W<sub>5</sub>Ti<sub>4</sub> [P-3m1, #164], under biaxial strain of -1% in the (10-10) plane
functional: HSE03
calculated band gap: 0.00 eV

InAl4PSb4 [I-4]
functional: PBEsol
hole mass (harmonic mean over directions): 0.202 m_e

TiAl<sub>2</sub>O<sub>5</sub> [Pnnm, #58], at 20 gigapascals
functional: HSE06
calculated smallest direct gap: 5.719 eV

TaMo<sub>2</sub>TiSi<sub>4</sub> [Pmm2, #25]
functional: PET-OMAD-S (machine-learned potential)
formation energy: -0.40 eV/atom

Au2CuSn [P4/mmm]
functional: r²SCAN+rVV10
density of states within about 0.2 eV of the Fermi level: 0.290 states/eV per atom
mean Fermi velocity: 11.01 10⁵ m/s

NiPd<sub>3</sub>Mn<sub>4</sub> [I4/mmm, #139], fixed Mn<sub>4</sub>Co<sub>3</sub>Ni cell
functional: HSE06
density of states within about 0.2 eV of the Fermi level: 0.299 states/eV per atom
spin polarisation near the Fermi level: -29.91 %
largest spin moment on one atom: 4.041 μB

In5GaSb5As [P3m1]
functional: PET-OMAD-S (machine-learned potential)
shear modulus (Hill average): 22.00 GPa
Young's modulus (Hill average): 56.70 GPa
elastic constant C11: 78.57 GPa
elastic constant C12: 30.05 GPa
elastic constant C13: 25.41 GPa
elastic constant C33: 83.58 GPa

Ti3VCrN5 [R3m]
functional: TM
density of states within about 0.2 eV of the Fermi level: 0.439 states/eV per atom
spin polarisation near the Fermi level: -6.35 %
largest spin moment on one atom: 2.236 μB

TaAu<sub>3</sub>Te<sub>4</sub> [P-42m, #111], under biaxial strain of -1% in the (001) plane
functional: r2SCAN
strain normal to the (001) plane: 0.794 %

Ni<sub>5</sub>Fe<sub>2</sub>Mo [I4/mmm, #139]
functional: PBEsol
remark: doubtful
lowest optical phonon at the zone centre (negative if imaginary): 96.96 cm⁻¹

Co5CuP [P4/mmm]
functional: PBEsol
volume: 10.9 Å³/atom

AgH2OCl [Pmma], -2% biaxial strain in the (001) plane
functional: HSE06
onset of strong absorption (10 per μm): 5.236 eV
reflectance at 589 nm: 8.083 %
refractive index at 589 nm: 1.794
extinction coefficient at 589 nm: 0.000
refractive index at 193 nm: 1.949
extinction coefficient at 193 nm: 0.476

Mg5Sc3 [I4/mmm]
functional: LAK
remark: doubtful: it includes the strain energy of another functional's geometry
formation energy: -0.05 eV/atom

AlB2-type CrB2 [P6/mmm], +1% biaxial strain in the (0001) plane
functional: LDA
calculated band gap: 0.00 eV
experimental value: unstrained CrB2 (P6/mmm): band gap = 0 eV (a metal, no gap)

Na<sub>2</sub>SiN<sub>2</sub> [C2/m, #12]
functional: PET-OMat-S+D3(BJ) (machine-learned potential)
formation energy: -0.27 eV/atom

NbHfCaNaO<sub>6</sub> [F-43m, #216], fixed NaSrHfNbO<sub>6</sub> cell
functional: r2SCAN
remark: doubtful
hole mass (harmonic mean over directions): 1.474 m_e